{"formula": "Ca2Sb2O7", "sg": "Imma", "case": "Sn substituting for Sb (site 1 of 2), 1 in 8", "xc": "TASK", "total magnetization of the cell [μ_B]": 1, "largest local spin magnetic moment μ_spin [μ_B]": 0.240}
{"formula": "TlSnCl3", "sg": "P-1, No. 2", "case": "Sn-site Bi (BiSn), sublattice concentration 1/6", "xc": "HSE", "calculated gap between the highest occupied and lowest unoccupied levels [eV]": 1.431, "total magnetization of the cell [μ_B]": 1, "largest local spin magnetic moment μ_spin [μ_B]": 0.352}
{"formula": "Ba3SrTiCoO8", "sg": "Amm2, No. 38", "xc": "GGA-PBEsol", "density [g/cc]": 6.197, "mean nearest-neighbor separation [Å]": 2.135, "cell parameter a [Å]": 5.488, "lattice parameter b [Å]": 5.504, "cell length c [Å]": 13.03, "average distance from Sr to its 9 nearest neighbors [Å]": 2.688}
{"formula": "InP", "case": "film with its surfaces parallel to the (100) planes, approx. thickness 14 Å, Sb instead of the outermost P", "xc": "HISS", "EA [eV]": 3.7}
{"formula": "Al3B3P4As2", "sg": "P3m1, No. 156", "case": "neutral B vacancy (VB) (next to 4 P), periodic cell with 48 atoms", "xc": "r²SCAN", "largest local spin magnetic moment μ_spin [μ_B]": 0.085}
{"formula": "HP2-SiS2", "case": "Si-site Ru (RuSi) (site 1 of 3), sublattice concentration 1/12", "xc": "HSE", "calculated largest eigenvalue gap in the neighborhood of the Fermi level [eV]": 1.824, "calculated gap between the highest occupied and lowest unoccupied levels [eV]": 1.824}
{"formula": "MgAu6Zn5", "sg": "Immm", "case": "(001) surface, 19.7 Å film", "xc": "HISS", "work function φ [eV]": 4.9}
{"formula": "mcbirneyite (Cu3V2O8)", "case": "Cu-site Au (Au_Cu) (4-fold site), sublattice concentration 1/6", "xc": "GGA-PBEsol", "density of states within about 0.4 eV of the Fermi energy [states/eV per atom]": 0.270, "spin polarization P close to the Fermi level [%]": -53.08, "total magnetization of the cell [μ_B]": 3.995, "largest local spin magnetic moment μ_spin [μ_B]": 0.502}
{"formula": "Co5Ni2Ga", "sg": "Amm2, No. 38", "case": "Ga-site Cd (CdGa), sublattice concentration 1/4", "xc": "GGA-PBEsol", "density of states within about 0.4 eV of the Fermi energy [states/eV per atom]": 1.057, "spin polarization P close to the Fermi level [%]": -56.06, "total magnetization of the cell [μ_B]": 34.01, "largest local spin magnetic moment μ_spin [μ_B]": 1.694}
{"formula": "Y2LuAlO6", "sg": "R-3", "case": "neutral Y vacancy, 30-atom cell", "xc": "GGA-PBEsol", "remark": "doubtful: the moment doesn't fit the electron count, so bands are partly filled on this k-mesh", "total magnetization of the cell [μ_B]": 1.907, "largest local spin magnetic moment μ_spin [μ_B]": 0.434}
{"formula": "Cu3BiO4", "sg": "Pm-3n", "case": "neutral Bi vacancy, 32-atom cell", "xc": "GGA-PBEsol", "density of states within about 0.4 eV of the Fermi energy [states/eV per atom]": 0.531}
{"formula": "Hf6Fe5Ni", "sg": "C2/m, No. 12", "case": "Fe-site Os (OsFe) (site 2 of 3), sublattice concentration 1/10", "xc": "r2SCAN+rVV10", "density of states within about 0.4 eV of the Fermi energy [states/eV per atom]": 0.564}